First-principles data

Ag in Fm-3m, free-standing 2.04 nm diameter [110] nanowire, 55 atoms per repeat | r²SCAN | mean relative bond-length change Δd/d0 on relaxing the ideal bulk-truncated structure: -0.5 % | largest center-to-center distance between atoms across the nanowire: 20.0 Å
gas-phase reaction Mo(CO)5(N2) → Mo(CO)4(N2) + CO | PBE0-D3(BJ) | Mo-L bond length in the reactant (L = leaving ligand, bound through C): 2.049 Å | total Wiberg-Mayer bond index to the leaving ligand: 0.80 | reciprocal of the compliance constant of the bond that breaks: 201 N/m | net Bader charge on the leaving group in the reactant: -0.23 e | electronic dissociation energy to unrelaxed fragments: 188 kJ/mol
gaseous SiH2(OtBu), name: (tert-butoxo)dihydridosilicon | binary-encounter-Bethe (BEB) theory on Hartree-Fock orbitals with an ωB97M-V threshold (remark: not checked against measurements) | total electron ionization cross section at 8 eV: 0.0649 Å² | total electron ionization cross section at 10 eV: 0.403 Å² | total electron ionization cross section at 12 eV: 0.703 Å² | total electron ionization cross section at 15 eV: 1.79 Å² | total electron ionization cross section at 20 eV: 5.07 Å² | total electron ionization cross section at 30 eV: 10.2 Å²
junction of (110)-oriented bcc Ta with (111)-oriented fcc Rh, lower crystal first, 9:11 ratio of surface cells, max. strain 0.3%, 5° between close-packed directions of adjacent crystals | r²SCAN (remark: an idealized interface) | bottom Ta net Bader charge per unit interface area: 6.3 e/nm² | net Bader charge per unit area of the upper Rh: -6.3 e/nm²